DFT results

LAK on r²SCAN geometries gives a Zn atom (bonded to 3 O; to 4 O without the defect; 2.59 Å from the defect) at an O vacancy holding two H (charge +2; as one H on metal and a hydroxyl; the missing O was bonded to 2 Ga and 1 Zn; nearest metals Ga at 1.9 Å, Ga at 1.9 Å, Zn at 2.6 Å, In at 3.6 Å and Ga at 3.8 Å) in amorphous InGaZnO4 of low density (5.24 g/cm³) (remark: such values missed their lab check; a learned potential made the glass) a ⁶⁷Zn quadrupole coupling constant (C_Q) of 54.1 MHz.